We ran r²SCAN+rVV10 on merenskyite (PdTe2) and found that its exfoliation energy (E_exf) is 38.3 meV/Å² and its E_exf (no vdW term) is 18.93 meV/Å².